Q: What does r2SCAN meta-GGA give for hexagonal InNbS<sub>2</sub> [P-6m2, hexagonal]?
A: The E<sub>f</sub> is -1.01 eV atom⁻¹.

Q: What does r2SCAN meta-GGA give for the cubic NiPd<sub>2</sub>Zn (301) surface [Fm-3m, cubic]?
A: The surface energy γ is 1.68 J/m2.

Task: estimate the r2SCAN meta-GGA result for rhombohedral SrSc<sub>2</sub>TiS<sub>6</sub> [R-3, rhombohedral].
Answer: calculated minimum vertical gap between the valence and conduction bands 1.44 eV

Task: estimate the a test of r2SCAN's magnetic order (no splitting calculated) result for YbPaO3 [Pnma] (remark: not an altermagnet, but too close in energy to one to be ranked).
Answer: HSE06 mean altermagnetic band splitting 0.000 eV

Q: What does r2SCAN+rVV10 give for LaNdMn2As2Te2 [P21/m]?
A: The G is 31 GPa and the elastic modulus (E) is 80 GPa.

Q: What does r2SCAN meta-GGA give for Ba3YN3 [C2/m]?
A: The volume per atom is 28.5 Å3/atom.

Q: What does r2SCAN meta-GGA give for Mg3Ga2O4 [P1]?
A: The net magnetization is 0.00 μB per atom.

Task: estimate the r2SCAN+rVV10 result for monoclinic ZrNbS<sub>3</sub> [Cm, monoclinic].
Answer: crystal density 4.92 g/cc, crystal binding energy relative to isolated atoms 6.05 eV atom⁻¹ and Fermi-level density of states 0.012 per eV per atom

Task: estimate the r2SCAN+U result for K2Co3(P2O7)2·2H2O [P21/c].
Answer: calculated minimum vertical gap between the valence and conduction bands 3.65 eV

Q: What does r2SCAN+rVV10 give for monoclinic Mg<sub>2</sub>WSe<sub>4</sub> [Cm, monoclinic]?
A: The volume per atom is 21.8 Å3/atom.

Q: What does r2SCAN meta-GGA give for Cu2TaAl [P3m1]?
A: The volume per atom is 13.7 Å3/atom.

Task: estimate the r2SCAN+U result for monoclinic Ni<sub>2</sub>FeCrO<sub>5</sub> [C2/m, monoclinic].
Answer: E<sub>f</sub> -1.65 eV atom⁻¹

Q: What does r2SCAN meta-GGA give for the hexagonal Mn<sub>2</sub>B<sub>5</sub> (10-10) surface [P6<sub>3</sub>/mmc, hexagonal] (nonmagnetic calculation)?
A: The surface energy γ is 3.10 J/m2.

Q: What does r2SCAN meta-GGA give for PrTh3 [Pm-3m] (remark: 4f moments left out)?
A: The net magnetization is 0.00 μB per atom.

Q: What does r2SCAN+rVV10 give for monoclinic NdTh<sub>2</sub>Sb<sub>3</sub>Te [Cc, monoclinic]?
A: The volume per atom is 30.2 Å3/atom.

Q: What does r2SCAN+rVV10 give for triclinic Zn<sub>2</sub>SnO<sub>3</sub>(CO<sub>3</sub>) [P-1, triclinic]?
A: The E<sub>f</sub> is -1.61 eV atom⁻¹.

Q: What does r2SCAN meta-GGA give for the rhombohedral Ba<sub>6</sub>SrBr<sub>14</sub> (0001) surface [R-3, rhombohedral]?
A: The surface energy γ is 0.18 J/m2.

Task: estimate the r2SCAN meta-GGA result for cubic Sc<sub>4</sub>Si<sub>3</sub> [I-43m, cubic].
Answer: crystal density 3.22 g/cc, formation energy with respect to competing phases 283 meV atom⁻¹, crystal binding energy relative to isolated atoms 4.85 eV atom⁻¹ and Fermi-level density of states 0.64 per eV per atom

Task: estimate the r2SCAN meta-GGA result for the tetragonal YAgOTe (102) surface [P4/nmm, tetragonal].
Answer: surface energy γ 0.57 J/m2

Task: estimate the r2SCAN meta-GGA result for Cd2VO3(PO4) [P21].
Answer: crystal density 4.82 g/cc, formation energy with respect to competing phases -10 meV atom⁻¹ and crystal binding energy relative to isolated atoms 4.88 eV atom⁻¹

Q: What does r2SCAN meta-GGA give for tetragonal InNbWN<sub>4</sub> [P4<sub>1</sub>22, tetragonal]?
A: The E<sub>f</sub> is -0.52 eV atom⁻¹.

Q: What does r2SCAN meta-GGA give for the (100) surface of spinel CdCr2S4 [Fd-3m] (remark: may be polar)?
A: The surface energy γ is 0.93 J/m2.

Q: What does r2SCAN+U give for monoclinic La<sub>2</sub>TbTiO<sub>6</sub> [P2<sub>1</sub>/c, monoclinic]?
A: The crystal density is 6.82 g/cc and the formation energy with respect to competing phases is 39 meV atom⁻¹.

Q: What does r2SCAN meta-GGA give for orthorhombic Ca<sub>2</sub>Mn<sub>2</sub>As<sub>2</sub>PH [Cmcm, orthorhombic]?
A: The largest atomic magnetic moment is 4.03 μB, the magnetization is 0.00 T and the magnetic energy difference ΔE = E<sub>other</sub> − E<sub>FM</sub> (lowest-energy other order) is -326 meV per magnetic atom.